DFT results

According to DFT-r2SCAN, a neutral Co vacancy (next to 9 Co and 3 Ni) in Co2NiCu [P3m1] (36-atom cell, from the pure elements) has an E_form of 1.8 eV.
At the rSCAN level, a neutral In-on-Pt antisite defect (In_Pt) in Pt3In8Ga [Pm-3m] (24-atom cell, μ_i = μ_i(pure element)) (remark: doubtful: it includes the strain energy of another functional's geometry) shows an E_form of 2.2 eV.
At the SevenNet-0 (machine-learned potential) level, a neutral W vacancy (V_W) in TiWB2 [Amm2] (28-atom cell, μ_i = μ_i(pure element)) shows an E_form of 2.5 eV.
According to r2SCAN+rVV10, a neutral N vacancy (site 3 of 3) in Mg2MnGaN4 [Pmn21] (32-atom cell, from the pure elements) has an E_form of 2.2 eV.
According to DFT-r2SCAN, a neutral Ni-on-As antisite defect (Ni_As) in NiAsS [P213] (24-atom cell, μ_i = μ_i(pure element)) has an E_form of 1.3 eV.
At the DFT-PBEsol level, a neutral C vacancy (V_C) (site 4 of 6) in Hf7TaC6N2 [Cm] (48-atom cell, μ_i = μ_i(pure element)) shows an E_form of 0.7 eV.
At the DFT-PBEsol level, a neutral native Zn interstitial (Zn_i) in Pt4AuZn10 [C2/m] (45-atom cell, μ_i = μ_i(pure element)) shows an E_form of -0.8 eV.
According to PET-OMAD-S (machine-learned potential), a neutral Sc vacancy (V_Sc) (site 1 of 2) in Sc3SiSe2 [C2/c] (36-atom cell, μ_i = μ_i(pure element)) has an E_form of 3.3 eV.
According to DFT-HSE06, neutral H in an interstitial position (H_i) in BaPdN [P42/mmc] (24-atom cell, μ_i = μ_i(pure element)) (remark: doubtful: it includes the strain energy of another functional's geometry) has an E_form of 0.4 eV.
According to vdW-DF-C09, a neutral Ag-on-As antisite defect (Ag_As) (site 2 of 2) in Ba8AgAs5 [I-4] (28-atom cell, μ_i = μ_i(pure element)) (remark: doubtful: it includes the strain energy of another functional's geometry) has an E_form of 3.2 eV.
According to DFT-HSE06, a neutral Pt vacancy (site 2 of 3) in Th3Pt4 [R-3] (28-atom cell, Th-rich) (remark: doubtful: it includes the strain energy of another functional's geometry) has an E_form of -0.3 eV.
According to DFT-r2SCAN, a neutral Hf-on-Ta antisite defect (Hf_Ta) in HfZr2TaN4 [P-6m2] (32-atom cell, μ_i = μ_i(pure element)) (remark: doubtful) has an E_form of -1.4 eV.
According to r2SCAN+D3(BJ)-ATM, neutral H in an interstitial position (H_i) in InAl3PAs3 [P3m1] (48-atom cell, μ_i = μ_i(pure element)) (remark: doubtful: it includes the strain energy of another functional's geometry) has an E_form of 2.0 eV.
According to DFT-r2SCAN, a neutral Cu-on-Pt antisite defect (Cu_Pt) in WPt2Cu [P4/mmm] (32-atom cell, μ_i = μ_i(pure element)) has an E_form of 0.9 eV.
At the r2SCAN+D3(BJ) level, a neutral Ag vacancy (V_Ag) in AgCu4In [F-43m] (24-atom cell, μ_i = μ_i(pure element)) shows an E_form of 1.1 eV.
At the DFT-r2SCAN level, a neutral Zn vacancy (V_Zn) (next to 1 Se and 3 Te) in Zn5SSe2Te2 [Cm] (30-atom cell, μ_i = μ_i(pure element)) shows an E_form of 2.8 eV.
According to DFT-HSE06, a neutral Pt vacancy in YPtAu2 [I-4m2] (36-atom cell, from the pure elements) (remark: doubtful: it includes the strain energy of another functional's geometry) has an E_form of 1.7 eV.
At the DFT-HSE06 level, a neutral native La interstitial (La_i) in La2Ru3CoGa4 [P-4m2] (30-atom cell, μ_i = μ_i(pure element)) (remark: doubtful: it includes the strain energy of another functional's geometry) shows an E_form of 1.0 eV.
At the DFT-HSE06 level, a neutral Ge vacancy (V_Ge) (site 2 of 2) in La8Ge5Sb [I-4] (28-atom cell, μ_i = μ_i(pure element)) (remark: doubtful: it includes the strain energy of another functional's geometry) shows an E_form of 3.0 eV.
At the DFT (LDA) level, a neutral K vacancy (V_K) in CsKCdSn [Amm2] (32-atom cell, μ_i = μ_i(pure element)) (remark: doubtful: it includes the strain energy of another functional's geometry) shows an E_form of 1.0 eV.
According to optB88-vdW, a neutral Ge vacancy (V_Ge) in HfGe3Si2N8 [R3m] (28-atom cell, μ_i = μ_i(pure element)) (remark: doubtful: it includes the strain energy of another functional's geometry) has an E_form of 3.9 eV.
According to DFT-r2SCAN, a neutral O vacancy (V_O) (site 3 of 6) in CsP2H3O6 [P-1] (24-atom cell, μ_i = μ_i(pure element)) has an E_form of 4.3 eV.
According to MACE-MPA-0 (machine-learned potential), a neutral Cu-on-As antisite defect (Cu_As) in Pd2CuAs [Fm-3m] (32-atom cell, μ_i = μ_i(pure element)) has an E_form of -0.1 eV.
According to r2SCAN+rVV10, a neutral O vacancy (Vac_O) (site 2 of 2) in Mg2VO3 [Immm] (48-atom cell, μ_i = μ_i(pure element)) has an E_form of 6.6 eV.